DFT results

Within DFT (PBEsol), a single In atom adsorbed on Ag(100) (remark: the same calculation in r2SCAN+rVV10 missed its lab check on barriers) is found to have a ΔE_hop, easy direction of 0.353 eV and an exchange diffusion barrier with a surface atom of 0.633 eV.
Within r2SCAN+rVV10, a single Sb atom adsorbed on Ta(110) (remark: this method missed its lab check on barriers) is found to have a ΔE_hop, easy direction of 0.466 eV.